Q: What does r²SCAN+rVV10 give for Li2TbYTe4 (C2/m) (remark: 4f levels left out)?
A: The calculated lowest direct bandgap is 0.76 eV.

Q: What does HSE06 hybrid DFT give for B7AsO12 (P21/c)?
A: The calculated lowest direct bandgap is 6.82 eV.

Task: estimate the HSE06 hybrid DFT result for Y2NF3 (I-42d).
Answer: calculated lowest direct bandgap 4.92 eV and calculated band gap including spin-orbit coupling 4.63 eV

Q: What does HSE06 hybrid DFT give for Ga3AlTa2Sb2O16 (P2)?
A: The calculated lowest direct bandgap is 4.38 eV and the calculated band gap including spin-orbit coupling is 4.39 eV.

Task: estimate the HSE06 hybrid DFT result for RbLiHfS3 (Cmcm).
Answer: calculated lowest direct bandgap 2.67 eV

Task: estimate the HSE06 hybrid DFT result for KAuO (I4/mmm).
Answer: calculated lowest direct bandgap 3.03 eV and calculated band gap including spin-orbit coupling 2.62 eV

Q: What does HSE06 hybrid DFT give for BaCu2O4 (I41/a)?
A: The calculated lowest direct bandgap is 2.26 eV.

Q: What does HSE06 hybrid DFT give for Tl2CaSe2 (P-3m1)?
A: The calculated lowest direct bandgap is 1.81 eV and the calculated band gap including spin-orbit coupling is 1.13 eV.